Simulation summary

We ran DFT-HSE06 on CoNi2Ga (P4/mmm, no. 123) (remark: doubtful) and found that its average volume per atom is 11.7 Å³ per atom.

We ran LAK on H4Hg2N2BrCl (Pmm2, no. 25) and found that its CBM effective mass is 0.49 mₑ.